DFT results

At the ωB97M(2)//PBE0-D3(BJ) level, the gas-phase reaction GeH3(vinyl) → GeH4 + C2H2 (remark: not checked against measurements) shows a reaction enthalpy ΔH_r at T = 298 K of 155.2 kJ mol⁻¹.
At the r2SCAN-D4//PBE0-D3(BJ) level, the gas-phase reaction Al(N(CH3)2)(C2H5)2 → Al(N(CH3)2)(C2H5) + C2H5 (remark: not checked against measurements) shows a reaction enthalpy Δ_rH at T = 298 K of 289.5 kJ mol⁻¹.
At the r2SCAN-D4//PBE0-D3(BJ) level, the gas-phase reaction SiH2Br2 + NH3 → SiHBr2(NH2) + H2 shows a reaction enthalpy ΔH_r at T = 298 K of -59.4 kJ mol⁻¹.
According to RPBE//PBE0-D3(BJ), the gas-phase reaction SiH3OC(CF3)(CHC(CF3)(O)) → SiHOC(CF3)(CHC(CF3)(O)) + H2 (remark: not checked against measurements; a ground state's spin is unsure) has a reaction enthalpy Δ_rH at T = 298 K of 91.1 kJ mol⁻¹.
At the PBE0-D3(BJ) level, the gas-phase reaction Se(NiPr2)2 → SeH(NiPr2) + iPrN=CMe2 (remark: not checked against measurements) shows a reaction enthalpy ΔH_r at T = 298 K of 26.7 kJ mol⁻¹ and an entropy of reaction, ΔS_rxn (T = 298 K, P = 1 bar) of 210 J/(mol K).
According to optB88-vdW//PBE0-D3(BJ), the gas-phase reaction SiBrI3 → SiI3 + Br (remark: not checked against measurements) has a reaction enthalpy Δ_rH at T = 298 K of 322.0 kJ mol⁻¹.
At the r2SCAN-D4//PBE0-D3(BJ) level, the gas-phase reaction MoCl3 → MoCl2 + Cl shows a reaction enthalpy Δ_rH at T = 298 K of 393.8 kJ mol⁻¹.
At the ωB97M-V//PBE0-D3(BJ) level, the gas-phase reaction Se(NEt2)2 → SeH(NEt2) + EtN=CHMe (remark: not checked against measurements) shows a reaction enthalpy ΔH_r at T = 298 K of 30.9 kJ mol⁻¹, a Gibbs free energy change of the reaction at 298 K and 1 bar of -28 kJ mol⁻¹, a Gibbs free energy change of the reaction at 500 K and 1 bar of -70 kJ mol⁻¹ and a Gibbs free energy change of the reaction at 700 K and 1 bar of -112 kJ mol⁻¹.